Computed values

r2SCAN+rVV10 predicts that orthorhombic CSiGe$_{2}$ (Pmn2$_{1}$, No. 31) (remark: doubtful: it includes the strain energy of another functional's geometry) has an energy of mixing from CSi3 and CGe3 in the Pmmn structure of 3.254 meV/atom.